First-principles data

Nb2CN in P-3m1, #164, ε_biax = +2% in the (0001) plane by PET-OMat-S (machine-learned potential) → min. optical phonon freq. at Γ (imag. as negative) 155.5 cm⁻¹